Calculated properties

formula & symmetry & system & theory & remark & result \\
\hline
Sb2S3 & R-3m & +1.5% biaxial strain in the (0001) plane & PBE+D3(BJ) & - & energy relative to the unstrained cell 3.459 meV/atom; mean in-plane stress, positive in tension 1.564 GPa \\
w-boron nitride & - & (0001)-plane biaxial strain: +3% & PBE & - & energy relative to the unstrained cell 32.31 meV/atom; mean in-plane stress, positive in tension 27.30 GPa \\
tetragonal Be$_3$MgO$_4$ & I-42m, No. 121 & (100)-plane biaxial strain: -0.5% & r²SCAN & - & energy relative to the unstrained cell 0.365 meV/atom; mean in-plane stress, positive in tension -1.468 GPa \\
zabuyelite (lithium carbonate) & - & +2.4% biaxial strain in (001), no Poisson relaxation & SevenNet-0 (machine-learned potential) & - & energy relative to the unstrained cell 5.636 meV/atom; mean in-plane stress, positive in tension 3.455 GPa \\
zirconium ditelluride & - & isolated sheet, +1.5% in-plane biaxial strain & PBEsol & doubtful & energy relative to the unstrained cell 3.708 meV/atom \\
orthorhombic Zn$_3$S$_2$Se & C222, No. 21 & uniaxial strain ∥ [010]: +1.2% & PBE & - & energy relative to the unstrained cell 0.546 meV/atom; uniaxial stress, positive in tension 1.108 GPa \\
orthorhombic HfTiN & Pmn2$_1$, No. 31 & uniaxial strain ∥ [010]: +1.2% & PBE & - & energy relative to the unstrained cell 0.875 meV/atom; uniaxial stress, positive in tension 1.700 GPa \\
rhombohedral phosphorus triiodide & R-3, No. 148 & uniaxial strain ∥ [1-100]: -1% & LDA & doubtful: this method may have relaxed the cell to another structure than the given one & energy relative to the unstrained cell 0.440 meV/atom; uniaxial stress, positive in tension -0.426 GPa \\
tetragonal sodium bismuth sulfide & I4$_1$/amd, No. 141 & uniaxial strain ∥ [100]: +1.2% & LDA & - & energy relative to the unstrained cell 1.373 meV/atom; uniaxial stress, positive in tension 1.724 GPa \\
tetragonal ScIrSi$_3$ & I4mm, No. 107 & uniaxial strain ∥ [110]: +3% & PET-OMat-S (machine-learned potential) & - & energy relative to the unstrained cell 4.556 meV/atom; uniaxial stress, positive in tension 2.915 GPa \\
CdTeMoO6 & - & sheet, -1.5% uniaxial strain in its plane, at right angles to a shortest lattice vector & PET-OMat-S (machine-learned potential) & - & energy relative to the unstrained cell -0.406 meV/atom; uniaxial stress, positive in tension -0.064 N/m \\
orthorhombic ordered W$_{0.5}$Mo$_{0.5}$N & Pmm2, No. 25 & +4.5% [010]/[100] shear strain & PET-MAD-S 1.6 (machine-learned potential) & - & energy relative to the unstrained cell 5.829 meV/atom; shear stress 4.406 GPa \\
kesterite Cu2ZnSnSe4 & I-4 & -1% biaxial strain in the (001) plane & PET-OMat-S+D3(BJ) (machine-learned potential) & - & energy relative to the unstrained cell 0.901 meV/atom; mean in-plane stress, positive in tension -0.637 GPa \\
Pb2HfTiO6 & Fm-3m & +2.25% biaxial strain in the (001) plane, other dimensions held & SevenNet-l3i5 (machine-learned potential) & - & energy relative to the unstrained cell 15.55 meV/atom; mean in-plane stress, positive in tension 7.779 GPa \\
hexagonal RhPtCu$_6$ & P-6m2, No. 187 & (10-10)-plane biaxial strain: +1% & SevenNet-l3i5 (machine-learned potential) & - & energy relative to the unstrained cell 1.551 meV/atom; mean in-plane stress, positive in tension 1.982 GPa \\
trigonal Ga$_2$AlP$_2$As & P3m1, No. 156 & uniaxial strain ∥ [1-100]: -2% & PBEsol & - & energy relative to the unstrained cell 3.371 meV/atom; uniaxial stress, positive in tension -2.499 GPa \\